## the aqueous equilibrium C7H7N2⁺ ⇌ C7H6N2 + H⁺, ligand, in any protonation state: benzimidazole
PBE0-D3(BJ)/SMD//B3LYP-D4 with 12 explicit outer waters results
remark: the method's mean absolute error on like measurements is 1.6 log units
dissociation constant (pKa, 25 °C): 4.1